short-circuited Pt(111)/Hf$_{0.5}$Zr$_{0.5}$O$_{2}$(111)/Pt(111) capacitor with the film in the ferroelectric Pca2_1 phase, 6 cation planes thick, ordered alloy, fcc Pt strained to fit the film, abrupt single-domain model, polarization counted from cubic fluorite, with 1/2 N added for each outermost cation at its top interface, polarized toward the top interface
functional: TASK on r²SCAN+rVV10 geometries
remark: not checked against measurements; an electrode reconstructed
out-of-plane electric field in the film (negative if it opposes the polarization): -2.3 MV/cm

zero-bias MIM junction of FE Hf$_{0.5}$Zr$_{0.5}$O$_{2}$(001) (Pca2_1) with Zr(0001) on both sides, d = 8 cation planes, ordered cation sublattice, hcp Zr strained to be commensurate with the film, one domain, abrupt junctions, P referred to the cubic fluorite parent phase
functional: r²SCAN+rVV10
remark: not checked against measurements; the electrode is strained by up to 6.6%; an electrode reconstructed
out-of-plane electric field in the film (negative if it opposes the polarization): 3.4 MV/cm

shorted metal-ferroelectric-metal structure of Pca2_1 Hf$_{0.5}$Zr$_{0.5}$O$_{2}$(001) with C-terminated TaC(111) as top and bottom electrodes, 8 cation planes thick, ordered alloy, rock-salt TaC strained to fit the film, single domain, polarization counted from cubic fluorite
functional: RPBE on r²SCAN+rVV10 geometries
remark: not checked against measurements; an electrode reconstructed; an interface reacted
out-of-plane electric field in the film (negative if it opposes the polarization): 3.2 MV/cm

capacitor stack at 0 V (film: wurtzite Ga$_{0.67}$Sc$_{0.33}$N (0001), both electrodes: Zr-terminated ZrB$_{2}$ (0001)), film 8 cation planes thick, ordered alloy with zigzag chains of the rarer cation, AlB$_{2}$-type ZrB$_{2}$ electrodes strained to fit it, single polarization domain
functional: PBEsol on r²SCAN+rVV10 geometries
remark: not checked against measurements; an interface reacted; carriers spilled into the film in r2SCAN+rVV10, so barriers and fields reflect a pinned band edge, not the interface
out-of-plane electric field in the film (negative if it opposes the polarization): 9.4 MV/cm

shorted metal-ferroelectric-metal structure of Pca2_1 Hf$_{0.5}$Zr$_{0.5}$O$_{2}$(001) with Ti-terminated TiN(111) as top and bottom electrodes, ordered-alloy film 8 cation planes thick, rock-salt TiN strained to match it, abrupt single-domain model, polarization from the cubic fluorite reference, top interface with Pt taking the metal sites of the electrode's first plane, P pointing toward the top interface
functional: r²SCAN+rVV10
remark: not checked against measurements; an electrode reconstructed
out-of-plane electric field in the film (negative if it opposes the polarization): 9.7 MV/cm

zero-bias MIM junction of FE HfO$_{2}$(111) (Pca2_1) with Ru(0001) on both sides, 6 cation planes thick, hcp Ru strained to fit the film, abrupt single-domain model, polarization counted from cubic fluorite, with 1/2 H added for each outermost cation at its top interface, polarized away from the top interface
functional: PBEsol on r²SCAN+rVV10 geometries
remark: not checked against measurements
out-of-plane electric field in the film (negative if it opposes the polarization): 0.6 MV/cm

shorted metal-ferroelectric-metal structure of Pca2_1 Hf$_{0.5}$Zr$_{0.5}$O$_{2}$(001) with Ta-terminated TaN(111) as top and bottom electrodes, cation-ordered alloy, 8 cation planes thick, rocksalt TaN coherently strained to the film, sharp interfaces, no domain walls, P with respect to cubic fluorite, nitrogen excess of 1/2 per outermost cation at the upper interface, P away from that interface
functional: r²SCAN+rVV10
remark: not checked against measurements; an electrode reconstructed
out-of-plane electric field in the film (negative if it opposes the polarization): 4.5 MV/cm

zero-bias MIM junction of FE ZrO$_{2}$(001) (Pca2_1) with Al(111) on both sides, 8 cation layers, mismatch taken up by straining the fcc Al, abrupt interfaces, no domain walls, P = 0 taken at cubic fluorite
functional: TASK on r²SCAN+rVV10 geometries
remark: not checked against measurements; the electrode is strained by up to 6.5%
out-of-plane electric field in the film (negative if it opposes the polarization): 1.7 MV/cm

zero-bias MIM junction of FE ZrO$_{2}$(001) (Pca2_1) with W(110) on both sides, 8 cation planes thick, bcc W strained to fit the film, abrupt single-domain model, polarization counted from cubic fluorite, with 1 O removed for each outermost cation at its top interface, polarized toward the top interface
functional: LDA on r²SCAN+rVV10 geometries
remark: not checked against measurements
out-of-plane electric field in the film (negative if it opposes the polarization): -4.3 MV/cm

a shorted capacitor of wurtzite Al0.67Sc0.33N (0001) between Mo(110) electrodes, 8 cation planes thick, ordered alloy with zigzag chains of the rarer cation, at -1% biaxial strain, bcc Mo strained to fit the film, abrupt single-domain model
functional: PBEsol on r²SCAN+rVV10 geometries
remark: not checked against measurements; the electrode is strained by up to 5.3%
out-of-plane electric field in the film (negative if it opposes the polarization): -0.5 MV/cm

short-circuited Co(0001)/wurtzite Al$_{0.67}$Sc$_{0.33}$N(0001)/Co(0001) capacitor, ordered-alloy slab of 8 cation planes, minority cations forming zigzag chains, hcp Co strained to be commensurate with the slab, abrupt single-domain approximation
functional: RPBE on r²SCAN+rVV10 geometries
remark: not checked against measurements; an electrode reconstructed
out-of-plane electric field in the film (negative if it opposes the polarization): 0.5 MV/cm

zero-bias MIM junction of FE Hf$_{0.5}$Zr$_{0.5}$O$_{2}$(001) (Pca2_1) with W(110) on both sides, 8 cation planes thick, ordered alloy, bcc W strained to fit the film, abrupt single-domain model, polarization counted from cubic fluorite, with 1/2 O added and 1/2 H added for each outermost cation at its top interface, polarized away from the top interface
functional: r²SCAN+rVV10
remark: not checked against measurements
out-of-plane electric field in the film (negative if it opposes the polarization): 2.3 MV/cm

zero-bias MIM junction of FE Hf$_{0.5}$Zr$_{0.5}$O$_{2}$(001) (Pca2_1) with Mo(110) on both sides, N = 8 cation planes, ordered solid solution, bcc Mo coherently strained to the film, abrupt single-domain slab, P measured from cubic Fm-3m fluorite, one monolayer of Ta in place of the top electrode's first plane, polarized toward the top interface
functional: TASK on r²SCAN+rVV10 geometries
remark: not checked against measurements
out-of-plane electric field in the film (negative if it opposes the polarization): -2.3 MV/cm

w-Al$_{0.67}$Sc$_{0.33}$N(0001) capacitor (Pt(111) electrodes, shorted, V = 0), t = 8 cation planes, chain-ordered alloy with zigzag chains of the less abundant cation, fcc Pt lattice-matched to the film by strain, abrupt single-domain model, 1 ML Al replacing the outermost electrode plane at the top interface, P toward the top interface
functional: RPBE on r²SCAN+rVV10 geometries
remark: not checked against measurements; an electrode reconstructed
out-of-plane electric field in the film (negative if it opposes the polarization): -2.0 MV/cm

w-Zn$_{0.67}$Mg$_{0.33}$O(0001) capacitor (W(110) electrodes, shorted, V = 0), film of 8 cation monolayers, minority cations ordered in zigzag chains, bcc W strained in-plane to the film, single-domain
functional: r²SCAN+rVV10
remark: not checked against measurements; the electrode is strained by up to 5.7%; an interface reacted; carriers spilled into the film in r2SCAN+rVV10, so barriers and fields reflect a pinned band edge, not the interface
out-of-plane electric field in the film (negative if it opposes the polarization): 3.8 MV/cm

short-circuited TiN(111)/Al$_{0.67}$Sc$_{0.33}$N(0001)/TiN(111) capacitor with a wurtzite film and Ti-terminated electrodes, 8 cation planes thick, ordered alloy with zigzag chains of the rarer cation, rock-salt TiN strained to fit the film, single domain, with Si in place of all the outermost cations at its top interface, polarized away from the top interface
functional: TASK on r²SCAN+rVV10 geometries
remark: not checked against measurements; the electrode is strained by up to 5.6%; an interface reacted; carriers spilled into the film in r2SCAN+rVV10, so barriers and fields reflect a pinned band edge, not the interface
out-of-plane electric field in the film (negative if it opposes the polarization): 14.6 MV/cm